AlN(0001), with NH2 on three in four of the top Al atoms and NH3 on the rest, carrying the product of Mo(CO)6 → Mo(CO)5* + CO, reaction Mo(CO)5* + H2 → Mo(CO)5(H2) (which leaves the surface), surface cell area 1.00 nm² by r2SCAN+rVV10 (remark: the polar slab has an unscreened field) -> Mo–H separation at the saddle point for the bond that forms 2.99 Å, Mo–N separation at the saddle point for the bond that breaks 3.64 Å, lower limit of the transition-state imaginary frequency 86 cm⁻¹, ΔE$_{ZPE}$ of the transition state with respect to the isolated reactants 0.06 eV
clean Pt(111), reaction MoCp2H2 → MoH(C5H5)2* + H* (MoCp2H2 = bis(cyclopentadienyl)dihydridomolybdenum), surface cell area 1.07 nm² by r2SCAN+rVV10 (remark: its electronic state is in doubt) -> Mo–H separation at the saddle point for the bond that breaks 2.69 Å, lower limit of the transition-state imaginary frequency 533 cm⁻¹